largely disordered Ca3Sc/a-Al2O3, interfacial oxygen 4.5 nm⁻² was studied in r2SCAN (remark: a learned potential made the glass; this method failed its lab check), where its effective metal work function equals 3.227 eV.
Within r2SCAN+rVV10, Pca21 HfO2 (110) deposited on Im-3m Fe (110) (remark: an idealized interface; this method failed its lab check) is found to have a relaxed-ion A/C of the interface of -0.1 m²/F and an interface contribution to EOT (relaxed ions) of 0.0 Å.